substitutional O at the Se site in a freestanding 2H-WSe<sub>2</sub> monolayer under a tensile biaxial strain of 2%
functional: r²SCAN+rVV10
remark: a lower bound, as the guest's own compounds aren't counted; not checked against measurements
ΔE<sub>f</sub>, neutral charge state, W-rich, O supplied by O<sub>2</sub> gas: -2.22 eV
ΔE<sub>f</sub>, neutral charge state, Se-rich, O supplied by O<sub>2</sub> gas: -1.43 eV

H_ad–Zr_Mo complex, free-standing 2H-phase MoS<sub>2</sub> single layer
functional: r²SCAN+rVV10
remark: the same atoms are lower as another defect; not checked against measurements
formation energy when neutral (from hcp Zr, H2 gas and bcc Mo): -0.27 eV

substitutional Hf on the Mo site next to Se vacancy in freestanding 2H-MoSe<sub>2</sub> monolayer
functional: r²SCAN+rVV10
remark: a lower bound, as the guest's own compounds aren't counted; not checked against measurements
E^f[D^0] at the Mo-rich limit, with hcp Hf as the Hf reservoir: 1.02 eV
E^f[D^0] at the Se-rich limit, with hcp Hf as the Hf reservoir: 0.00 eV

Zn on Sn's site in free-standing monolayer SnSe (puckered)
functional: rev-vdW-DF2
remark: a lower bound, as the guest's own compounds aren't counted; not checked against measurements
E^f[D^0] at the Sn-rich limit, with hcp Zn as the Zn reservoir: 0.06 eV
E^f[D^0] at the Se-rich limit, with hcp Zn as the Zn reservoir: -0.62 eV

Ir_W point defect in suspended monolayer 2H-WS<sub>2</sub>
functional: DFT-HSE06
remark: a hybrid suits the metal reservoir poorly; not checked against measurements
formation energy of the uncharged defect relative to face-centred cubic iridium and body-centred cubic tungsten: 4.19 eV

1T-ZrS<sub>2</sub> (monolayer, free-standing), defect: Cl adatom
functional: r²SCAN+rVV10
remark: not checked against measurements
E^f[D^0] with Cl<sub>2</sub>(g) as the reservoir: 0.38 eV

free-standing 1T-PtS<sub>2</sub> monolayer with O at the S site
functional: r²SCAN+rVV10
remark: a lower bound, as the guest's own compounds aren't counted; not checked against measurements
ΔE<sub>f</sub>, neutral charge state, Pt-rich, O supplied by O<sub>2</sub> gas: -0.50 eV
ΔE<sub>f</sub>, neutral charge state, S-rich, O supplied by O<sub>2</sub> gas: 0.05 eV

tungsten substituting for sulfur in a free-standing 2H Janus WSSe single layer
functional: rev-vdW-DF2
remark: not checked against measurements
energy of formation of the charge-neutral defect, using elemental bcc W and α-phase S as references: 6.79 eV

Cu_ad on free-standing ML h-BN
functional: DFT-HSE06
remark: not checked against measurements
formation enthalpy of the neutral defect with respect to fcc Cu: 3.04 eV

freestanding InSe monolayer with one Se atom replaced by CO
functional: rev-vdW-DF2
remark: the same atoms are lower as another defect; not checked against measurements
formation energy when neutral (from graphite, O2 gas and solid Se): 1.51 eV

free-standing 1T-SnS<sub>2</sub> monolayer with B at the Sn site
functional: rev-vdW-DF2
remark: a lower bound, as the guest's own compounds aren't counted; not checked against measurements
neutral defect formation energy under Sn-rich conditions, with μ_B referenced to α-B: 1.85 eV
neutral defect formation energy under S-rich conditions, with μ_B referenced to α-B: 0.74 eV

free-standing 1T-PtSe<sub>2</sub> monolayer with Au at the Se site
functional: DFT-HSE06
remark: depends on the cell's size; a hybrid suits the metal reservoir poorly; a lower bound, as the guest's own compounds aren't counted; not checked against measurements
formation energy in charge state 0, Pt-rich conditions, with Au in equilibrium with fcc Au: 1.39 eV
formation energy in charge state 0, Se-rich conditions, with Au in equilibrium with fcc Au: 2.17 eV

As on Te's site in free-standing monolayer 2H-MoTe2
functional: DFT-HSE06
remark: not checked against measurements
formation energy in the 0 charge state from solid As and solid Te: 0.98 eV

free-standing 1T-HfS<sub>2</sub> monolayer with Al at the Hf site
functional: DFT-HSE06
remark: depends on the cell's size; a lower bound, as the guest's own compounds aren't counted; not checked against measurements
formation energy in charge state 0, Hf-rich conditions, with Al in equilibrium with fcc Al: 3.89 eV
formation energy in charge state 0, S-rich conditions, with Al in equilibrium with fcc Al: -1.43 eV

F_Se in free-standing monolayer penta-PdSe<sub>2</sub>
functional: rev-vdW-DF2
remark: not checked against measurements
formation enthalpy of the neutral defect with respect to F<sub>2</sub>(g) and Se(s): -0.80 eV

interstitial tin within the layer of free-standing single-layer 1T-SnSe<sub>2</sub>
functional: DFT-HSE06
remark: depends on the cell's size; the same atoms are lower as another defect; not checked against measurements
charge-neutral formation energy, α-Sn reference: 1.10 eV
E^f(q = 0) at the Sn-rich limit: 1.10 eV
E^f(q = 0) at the Se-rich limit: 2.32 eV

Ge on Ga's site in free-standing monolayer GaSe
functional: r²SCAN+rVV10
remark: not checked against measurements
formation energy when neutral (from diamond-structure Ge and solid Ga): 1.99 eV

freestanding β-phase ZrNCl monolayer with one N atom replaced by C
functional: r²SCAN+rVV10
remark: not checked against measurements
formation energy when neutral (from graphite and N2 gas): 4.37 eV